Rb2ClI (P4/mmm), (110) surface, 14.6 Å film; HSE06@PBE; theoretical band gap: 4.4 eV
Ti3WC2 (Ima2), boron substitutional on carbon (next to 4 Ti and 2 W), 1 in 8; DFT-PBE; substitution energy: 0.7 eV
MoRu2Al (Fm-3m), silicon substitutional on aluminum, 1 in 8; DFT-PBE; substitution energy: 0.5 eV
(010) BeCd4Se2Te3 surface (Cm), 6.5 Å film; MACE-MPA-0 (machine-learned potential); surface energy: 0.2 J/m²
WS2 (P63/mmc), two-dimensional crystal, 1 layer; DFT-PBE (remark: doubtful: it includes the strain energy of another functional's geometry); energy of formation: -0.8 eV per atom
WMoO6 (Pm), tantalum substitutional on tungsten, 1 in 4; DFT (LDA); net spin moment of the cell: 0.999 μB; largest spin moment on one atom: 0.445 μB
(110) CsRbCl2 surface (P4/mmm), 10.1 Å film; DFT-PBEsol; surface energy: 0.1 J/m²
HfZrTiCN2 (Amm2); PET-OMat-S (machine-learned potential); shear modulus (Hill average): 152.8 GPa; Young's modulus (Hill average): 377.5 GPa; highest zone-centre vibration of the computed cell: 650.7 cm⁻¹; energy of mixing from HfZr2CN2 and HfTi2CN2 in the I4mm structure: 31.25 meV/atom
HfZrTiN3 (Imm2); revPBE; density of states within about 0.2 eV of the Fermi level: 0.398 states/eV per atom
Co3RuSi4 (R3), arsenic substitutional on silicon (next to 6 Co, 1 Ru and 6 Si), 1 in 16; DFT-PBEsol; lattice constant a: 6.336 Å; lattice constant c: 7.811 Å; mean distance from the doped site to its 13 nearest neighbours: 2.616 Å; change in volume per atom: 0.742 %
PbGe2Si3C6 (P31m); MACE-MPA-0 (machine-learned potential); volume: 13 Å³ per atom
CdMg3SeTe3 (Pmm2); PET-MAD-S 1.6 (machine-learned potential); energy of formation: -1.0 eV per atom
AgHF2 (R-3m); hybrid DFT (HSE06); theoretical band gap: 3.7 eV
(110) MnCoPdNi surface (Pmm2), 8.5 Å film; DFT-PBEsol; theoretical band gap: 0.0 eV
SnGe (F-43m); DFT-PBEsol; density of states within about 0.4 eV of the Fermi level: 0.064 states/eV per atom
FeNiB2 (Amm2), neutral boron vacancy defect (site 2 of 2), 24-atom cell; DFT (r2SCAN); density of states within about 0.4 eV of the Fermi level: 0.398 states/eV per atom; spin polarisation near the Fermi level: -10.54 %; net spin moment of the cell: 8.901 μB; largest spin moment on one atom: 1.928 μB